Within PET-OMat-S (machine-learned potential), AlCo3V2 (space group P4/mmm) is found to have a B0 of 181 GPa. Within SCAN, SnZnCu4 (space group F-43m) is found to have a DOS within ~0.2 eV of EF of 0.194 states/eV per atom. Y2Se2Te (space group P-3m1) (on the lattice of Y2S2Te) was studied in HSE06, where its calculated band gap Eg equals 1.75 eV. Within HSE06, TaGaAl2 (space group I4/mmm) (remark: without LO-TO splitting) is found to have a highest optical phonon frequency at Γ of 367 1/cm. Within PBEsol, Ti4C5 (space group I4/m) (in the unit cell of Ti4O5) (remark: without LO-TO splitting) is found to have a highest optical phonon frequency at Γ of 708 1/cm. Within OFR2, GaAl3P3N (space group Pmm2) is found to have an electron effective mass m* of 0.21 m0. Sc2Ba3O7 (space group I4/mmm) was studied in r2SCAN+rVV10, where its E_form equals -3.09 eV per atom. Within r²SCAN, Sn4Ni3 (space group C2/m) (shear strain of +1.2% between the [010] and [100] directions) is found to have an average nearest-neighbor distance of 2.582 Å, a minimum first-shell distance around Sn of 2.533 Å and a longest center-to-vertex distance in the Sn coordination polyhedron of 2.945 Å. Within r²SCAN, BeMg6Se3Te4 (space group R3m) is found to have an E_form of -1.11 eV per atom. Within PBEsol, ZnPbCdMgSe4 (space group I-4) (+2% uniaxial strain parallel to [110]) is found to have a lowest Γ-point phonon frequency excluding acoustic modes (imaginary reported as negative) of 37.65 1/cm, an average ε∞ of 7.223 and an isotropically averaged refractive index n(λ → ∞) of 2.688. Within PBEsol, Hg2CdTe2Se (space group Cmc2_1) is found to have a volume per atom of 32.3 Å3/atom. In experiments on TiAl2O5 (Cmcm), the formation enthalpy is -2607.1 kJ/mol (rhomb, 298 K). Within r²SCAN, beta-TiAl2O5 is found to have an E_form of -3.30 eV per atom. Within TM, AgSbSn (space group Pmc2_1) is found to have a DOS within ~0.4 eV of EF of 0.406 states/eV per atom. CoLa3Sb (space group Pm-3m) was studied in SCAN, where its E_form equals -0.59 eV per atom. SbSCl (space group C2/m) was studied in evGW0@PBEsol, where its calculated band gap Eg equals 2.21 eV. Hg2Cd2MgSe5 (space group I-4m2) (-1.2% uniaxial strain parallel to [110]) was studied in vdW-DF, where its volume per atom equals 31.6 Å3/atom.